DFT results

We ran PBEsol ΔSCF on r²SCAN+rVV10 geometries on a surface Ti atom (bonded to 5 N, and to C of the adsorbate; level with the adsorbate-free surface's top heavy atom; one of 2 alike) beside intact adsorbed hexafluorobutadiene on bare TiN(100) (coverage 0.86 per nm²) (remark: its lab check passed, but had no case like this; partly dissociated, with a bond stretched by over 18%; its calibration, in a metal, may not carry over; at best metastable, as a reacted form is lower) and found that its Ti 2p3/2 BE (vs. EF, one-point calibration to experiment) is 454.86 eV.
When a Ti atom (bonded to 3 N at 2.02 to 2.08 Å, 1 O at 2.18 Å and 1 Hf at 2.87 Å; in the electrode's outer plane) in a stack of monoclinic HfO2(001) slab contacted on both sides by TiN(111) is calculated with LAK ΔSCF on r²SCAN geometries (remark: atoms' shifts narrowly missed their lab check; one small model of the interface), the Ti 2p3/2 BE (vs. EF, calibrated to one measured line) is 454.29 eV and the Ti 2p core-level shift relative to the mean binding energy inside the electrode is -0.79 eV.
We ran PBEsol ΔSCF on r²SCAN+rVV10 geometries on a surface Ti atom (bonded to 8 Si, and to F of the adsorbate; 0.1 Å above the adsorbate-free surface's top heavy atom) beside intact adsorbed WF6 on bare C54-TiSi2(001) (coverage 0.64 per nm²) (remark: its lab check passed, but had no case like this; the thin slab distorts; the surface is metastable, as it has a lower form; its calibration, in a metal, may not carry over; at best metastable, as a reacted form is lower) and found that its Ti 2p3/2 BE (vs. EF, one-point calibration to experiment) is 454.22 eV.
When a Ti atom (bonded to 1 H at 1.74 Å and 5 N at 2.14 to 2.20 Å; bonded to the added H; 2.3 Å into the electrode from the electrode's outer plane that the polarization points towards) at interstitial H (2.6 Å into the electrode from the electrode's outer plane that the polarization points towards) in a stack of orthorhombic Hf0.5Zr0.5O2 slab between the (111) surfaces of two TiN electrodes, with a further 5.6 O atoms per square nanometre is calculated with LAK ΔSCF on r²SCAN geometries (remark: atoms' shifts narrowly missed their lab check; one small model of the interface; the oxide has a head-to-head domain wall), the Ti 2p3/2 BE (vs. EF, calibrated to one measured line) is 454.91 eV and the shift in the titanium 2p binding energy from its average in the interior of the electrode in the structure without the defect is -0.11 eV.
We ran r²SCAN ΔSCF on r²SCAN+rVV10 geometries on a surface Ti atom (bonded to 4 O, and to 2 F of the adsorbate; 0.6 Å below the adsorbate-free surface's top heavy atom) beside reacted F2 (split into 2 × F (on Ti)) on clean (101) face of TiO2 in the anatase structure (areal coverage of 0.86 per square nanometer) (remark: its lab check passed, but had no case like this; its calibration, in a metal, may not carry over; other products may be lower; less sure, as electrons probably drifted into a level that the hole pulls down; less sure for a transition metal in a compound) and found that its Ti 2p3/2 core-electron binding energy (CEBE) from the adsorbate-free substrate's vacuum level on a scale anchored to one measured line is 464.00 eV.